Calculated properties

[PBE0-D3(BJ)/SMD//B3LYP-D4 with no outer waters] aqueous conversion of [As(C6H4O2)(OH)4]⁻ (octahedral, singlet, ligand bound by 2 phenolic O) to [AsO2(C6H4O2)]⁻ (tetrahedral, singlet, ligand bound by 2 phenolic O), balanced by liquid water; ligand, in any protonation state: catecholate (remark: not checked against measurements): standard Gibbs energy change (ΔG°, 25 °C) = 8.9 kJ/mol